DFT results

Task: estimate the DFT (PBEsol) result for neutral V(P) (site 3 of 3) in monoclinic GaAlNP in No. 8 (simulation box of 36 atoms).
Answer: calculated gap between filled and empty levels 0.000 eV

Q: What does HISS give for neutral V(O) (site 2 of 3) in monoclinic NaSr2RuO6 in No. 14 (simulation box of 40 atoms)?
A: The calculated gap between filled and empty levels is 1.397 eV, the net spin moment of the cell is 6 μB and the largest spin moment on one atom is 1.238 μB.

Task: estimate the r2SCANh result for Ga(Pd) in orthorhombic BaPdCl4 in No. 60 (substituted fraction x = 1/4).
Answer: calculated gap between filled and empty levels 1.287 eV, net spin moment of the cell 1 μB and largest spin moment on one atom 0.745 μB

Task: estimate the DFT (PBEsol) result for CuSnBi in F-43m.
Answer: calculated gap between filled and empty levels 0.000 eV

Q: What does HSE06+D3(BJ) give for Hg(Ga) (site 3 of 5) in trigonal In3Ga5TeSe7 in No. 156 (substituted fraction x = 1/15)?
A: The calculated gap between filled and empty levels is 0.000 eV.

Task: estimate the vdW-DF3-opt1 result for monoclinic In4Al2NP5 in No. 6 (remark: doubtful: the k-points may have missed a band edge, or a crossing of bands).
Answer: calculated gap between filled and empty levels 0.050 eV

Q: What does hybrid DFT (HSE06) give for Bi(Se) in orthorhombic Sb2SeTe2 in No. 62 (substituted fraction x = 1/8)?
A: The calculated gap between filled and empty levels is 0.000 eV.

Task: estimate the GAM result for rhombohedral InGa7AsSb7 in No. 160.
Answer: calculated gap between filled and empty levels 0.000 eV